Cs4 Li4 S1 Se3 (Cm) / r²SCAN / atomic volume: 38 Å³/atom
pyrite-type PbO2, point defect S_O, 1 in 32 / HISS / calculated widest band gap in the vicinity of the Fermi level: 0.449 eV / calculated E_LUMO − E_HOMO: 0.449 eV [experiment: undoped PbO2 (β, P42/mnm): optical gap = 1.7 eV]
Al1 Ga3 P1 Sb3 (P3m1) / r²SCAN / ΔHf: -0.3 eV atom⁻¹
Ag1 As1 O3 (C2/m) / HSE / calculated minimum direct band gap: 1.857 eV
CsTlTeSe2 (C2/m), (010) surface, 8.1 Å film / GGA-PBEsol / electron affinity (EA): 3.7 eV
S1 Se1 Sn1 Zn1 (P3m1), two-dimensional (2D) nanosheet, 3 layers / HISS (remark: doubtful) / electron affinity (EA): 3.8 eV
K2 Mg1 S4 Sn1 (I-42m) / r²SCAN / atomic volume: 25 Å³/atom
Ir8 S7 Te5 (P1) / r²SCAN-L (remark: doubtful: it includes the strain energy of another functional's geometry) / formation energy referenced to the Pbcn phases of Ir2S3 and Ir2Te3: 165.4 meV atom⁻¹
Ag1 Ga2 Se4 (I-4), point defect Ge_Ga (site 1 of 2), 1 in 10 / DFT-LDA (remark: doubtful: it includes the strain energy of another functional's geometry) / ΔE_sub: 0.2 eV
orthorhombic SrHfO3 (Pnma), point defect Ca_Hf, 1 in 8 / HSE / ΔE_sub: 8.9 eV
BaPd3Ge (Imma), Ga substituting for Ge, 1 in 6 / rev-vdW-DF2 / average DOS within approximately ±0.4 eV of the Fermi level: 0.390 states/eV per atom
O5 Ta2 (Cmmm), point defect Te_Ta, 12.5% Te / GGA-PBEsol / calculated widest band gap in the vicinity of the Fermi level: 0.779 eV / calculated E_LUMO − E_HOMO: 0.000 eV [experiment: undoped O5 Ta2 (phase not stated): band gap = 4.0 eV (approximate)]